Fe4Ni2Pt in C2/m / r²SCAN / net magnetic moment μ: 2.0 Bohr magnetons per atom
CuWO3(NO3) in P-62m / r²SCAN+rVV10 / net magnetic moment μ: 0.0 Bohr magnetons per atom
Ti2Si2O7 in C2/c / r²SCAN+U / net magnetic moment μ: 0.0 Bohr magnetons per atom
alpha-quartz GeO2 in P3121 / r²SCAN / net magnetic moment μ: 0.0 Bohr magnetons per atom
Ti2VGa in F-43m / r²SCAN / net magnetic moment μ: 0.5 Bohr magnetons per atom
ordered Ge0.4Si0.6Se in P-1 / r²SCAN+rVV10 / net magnetic moment μ: 0.0 Bohr magnetons per atom
Ge2Te in Cmcm / r²SCAN+rVV10 / net magnetic moment μ: 0.0 Bohr magnetons per atom
MgV2Pd2 in I4/mmm / PBEsol (remark: the magnetic order is undecided) / net magnetic moment μ: 0.2 Bohr magnetons per atom
GaAl2MoTe6 in Pnma / r²SCAN+rVV10 / net magnetic moment μ: 0.0 Bohr magnetons per atom
GeSbSe4 in Cm / r²SCAN+rVV10 / net magnetic moment μ: 0.0 Bohr magnetons per atom
NiCrO4 in Cmcm / r²SCAN+U / net magnetic moment μ: 0.0 Bohr magnetons per atom
ordered NiTe0.5S0.5 in P-6m2 / r²SCAN+rVV10 / net magnetic moment μ: 0.0 Bohr magnetons per atom
NbVTe4 in P-3m1 / r²SCAN (remark: the magnetic order is undecided) / net magnetic moment μ: 0.3 Bohr magnetons per atom
Co3Ge7 in Im-3m / r²SCAN / net magnetic moment μ: 0.0 Bohr magnetons per atom
LiMnTe2 in Fd-3m / r²SCAN / net magnetic moment μ: 1.0 Bohr magnetons per atom
Co3Rh5 in R-3m / r²SCAN / net magnetic moment μ: 0.4 Bohr magnetons per atom